Simulation summary

CdCuCs$_{2}$Cl$_{6}$ (I4/mmm) by r2SCAN+rVV10 => magnetic moment 0.00 μB/atom
CrHf3S8 (R-3m) by r2SCAN+rVV10 => magnetic moment 0.00 μB/atom
Al$_{2}$Ni$_{9}$Co (P$\bar{1}$) by r2SCAN => magnetic moment 0.48 μB/atom
VIn$_{2}$F$_{6}$ (P2$_{1}$/c) by r2SCAN+U => magnetic moment 0.00 μB/atom
LaCoPdSi2 (I-4m2) by r2SCAN => magnetic moment 0.00 μB/atom
SrMnGe (P4/nmm) by r2SCAN+rVV10 => magnetic moment 0.00 μB/atom
Cu$_{2}$Cs$_{2}$Si$_{8}$O$_{19}$ (P2$_{1}$/m) by r2SCAN+U => magnetic moment 0.00 μB/atom
VNaCs$_{2}$H$_{6}$ (P$\bar{3}$m1) by r2SCAN => magnetic moment 0.00 μB/atom
NiAgAu4 (P4/mmm) by r2SCAN => magnetic moment 0.00 μB/atom
NiK$_{3}$Cl$_{6}$ (P4/mnc) by r2SCAN+U+rVV10 => magnetic moment 0.10 μB/atom
Pd$_{3}$Ir$_{2}$Ti$_{4}$ (C2/m) by r2SCAN => magnetic moment 0.16 μB/atom
Cu$_{3}$Ti$_{2}$ (Cmcm) by r2SCAN => magnetic moment 0.00 μB/atom
C$_{16}$H$_{14}$CuN$_{8}$ (P2$_{1}$/c) by r2SCAN+rVV10 => magnetic moment 0.03 μB/atom
Zn$_{5}$CuTi$_{4}$ (P4/mmm) by r2SCAN => magnetic moment 0.01 μB/atom
IrMn$_{3}$ (Cmcm) by r2SCAN => magnetic moment 0.97 μB/atom
Al$_{3}$IrZr$_{2}$ (P6$_{3}$/mmc) by r2SCAN => magnetic moment 0.24 μB/atom
MnFeGaO4 (Imma) by r2SCAN+U => magnetic moment 0.00 μB/atom; vs measured: MnFeGaO4 (spinel, Fd-3m): saturation moment per atom 0.0786 μB (slowly cooled)
EuSeO$_{3}$ (Pnma) by r2SCAN => magnetic moment 1.40 μB/atom
Ga$_{3}$CoLi$_{3}$O$_{8}$ (R$\bar{3}$m) by r2SCAN+U => magnetic moment 0.00 μB/atom
AlCo$_{3}$Y$_{2}$Ge$_{4}$ (P$\bar{4}$m2) by r2SCAN => magnetic moment 0.13 μB/atom
V$_{10}$KS$_{16}$ (P2/c) by r2SCAN => magnetic moment 0.00 μB/atom
AuRhSr$_{6}$Ba$_{2}$ (Fm$\bar{3}$m) by r2SCAN => magnetic moment 0.07 μB/atom
CoCuSn4 (C2/c) by r2SCAN => magnetic moment 0.00 μB/atom
Sn$_{2}$NiLa$_{5}$ (Pbam) by r2SCAN => magnetic moment 0.00 μB/atom